First-principles data

According to r2SCAN on HSE06 geometries, Al on Ga's site next to a vacancy of Ga in wurtzite GaN (P63mc) (charge 0, spin 3/2, about Cs symmetry, nucleus: Ga with 4 N at 1.93 to 1.95 Å, 1.93 Å from the atom with the most spin, mean of 2 alike) (remark: the isotropic part lacks core polarization; in a test radical the isotropic part was over 25% off the all-electron value) has an isotropic ⁶⁹Ga hyperfine coupling a of -31.5 MHz and an axial ⁶⁹Ga hyperfine coupling b (A∥ = a + 2b) of 0.97 MHz.
According to r2SCAN on HSE06 geometries, the V_Ga–F_O complex in β-gallium oxide (charge -1, spin 1/2, on the Ga site with 4 O at a mean 1.84 Å and the O site with 3 Ga at a mean 1.91 Å, about Cs symmetry, nucleus: Ga with 4 O at 1.82 to 1.86 Å, 4.28 Å from the atom with the most spin) (remark: the isotropic part lacks core polarization; in a test radical the isotropic part was over 25% off the all-electron value) has an isotropic ⁶⁹Ga hyperfine coupling a of -5.83 MHz and an axial ⁶⁹Ga hyperfine coupling b (A∥ = a + 2b) of 0.47 MHz.